Relaxed structures from a DFT study of a free-standing (-111) film of 5 cation layers cut from monoclinic (P21/c) Hf0.5Zr0.5O2; Hf and Zr in alternate planes, with 3 NH3 taken up on each face per 44 Å² cell

They can include metastable forms, forms that only their symmetry keeps from distorting, and reference structures, such as a clean host or a free molecule. Many lattices were held, and may come from another functional. Learned potentials proposed many of the starting structures, and made any amorphous part.

A film (18 H, 10 Hf, 6 N, 40 O and 10 Zr atoms), relaxed in r2SCAN+rVV10:
84
Lattice="6.7262 0 0 3.2387 6.5365 0 0 0 33.3" pbc="T T F"
H 3.621 4.871 6.996
H 5.201 2.104 7.248
H 5.276 0.48 7.506
H 5.13 4.432 7.525
N 4.319 5.01 7.717
H 4.626 6.002 7.715
N 5.584 1.384 7.848
H 6.611 1.399 7.784
H 2.665 1.552 7.958
O 1.866 1.108 8.257
H 8.064 5.029 8.266
H 8.253 3.404 8.452
N 8.366 4.306 8.91
O 5.571 3.574 9.638
O 0.089 0.102 9.895
Zr 3.647 4.505 10.013
O 3.384 2.453 10.08
O 7.219 6.512 10.203
Hf 5.355 1.573 10.259
Zr 2.018 0.909 10.397
Hf 7.039 4.522 10.726
O 7.337 2.359 11.027
O 5.156 5.456 11.264
O 9.005 4.624 11.564
O 5.133 1.843 12.251
O 2.36 1.158 12.63
O 6.845 4.277 12.857
Zr 7.102 2.062 13.155
O 0.189 0.029 13.339
Hf 5.357 5.689 13.431
Zr 8.844 4.999 13.579
O 4.068 4.094 13.651
Hf 3.85 2.076 13.849
O 7.328 6.425 14.17
O 1.888 2.991 14.377
O 5.784 2.212 14.73
O 5.151 6.029 15.428
O 9.095 5.26 15.807
O 3.616 1.857 15.989
Zr 7.108 6.181 16.316
O 6.922 4.145 16.475
Hf 2.127 3.257 16.584
Zr 5.606 2.586 16.741
O 7.555 1.68 16.824
Hf 3.856 6.198 17.011
O 4.098 4.003 17.336
O 5.376 0.581 17.537
O 5.793 6.331 17.886
O 1.927 3.581 18.587
O 5.861 2.841 18.97
O 3.623 5.972 19.146
Zr 3.875 3.764 19.483
Hf 5.62 0.838 19.747
O 3.692 1.734 19.684
Zr 2.38 0.154 19.89
O 7.557 5.794 19.936
Hf 7.354 3.781 20.17
O 0.874 1.576 20.48
O 5.388 4.689 20.702
O 2.56 4.008 21.057
O 5.442 1.107 21.767
O 2.608 0.361 22.09
O 7.099 3.49 22.281
Zr 0.686 1.307 22.611
Hf 5.687 4.903 22.919
O 4.358 3.325 23.081
Zr 2.367 4.256 23.073
O 3.779 5.845 23.13
Hf 4.086 1.311 23.309
O 7.616 5.693 23.546
O 2.159 2.268 23.707
N 6.024 1.551 24.421
H 6.046 2.476 24.853
O 5.681 4.685 25.038
H 6.342 0.876 25.108
H 6.609 4.738 25.287
N 2.869 4.522 25.47
H 3.897 4.504 25.535
H 2.83 0.01 25.563
N 3.351 0.897 25.577
H 9.281 5.455 25.712
H 2.694 1.642 25.774
H 2.477 3.881 26.15
H 4.055 0.853 26.304
